Simulation summary

Calculations on a substitutional manganese impurity at the carbon site in 3C-SiC in F-43m (1 × 10²⁰ defects per cm³ in the +2 charge state, 3 unpaired spins each, manganese displaced to an interstitial-like position next to its vacated site, excluding scattering by free carriers) with PBEsol (partly with r2SCAN force constants) + T-matrix and Boltzmann transport (remark: the same calculation in r2SCAN missed its lab check on dopants that give free carriers; leaves out scattering by the defect's spin or reorientation; may not be converged in the phonon mesh; from a small supercell, whose images affect the defect strongly) yield a lattice thermal conductivity at 300 K with defect scattering from the mass difference only of 261 W/m-K.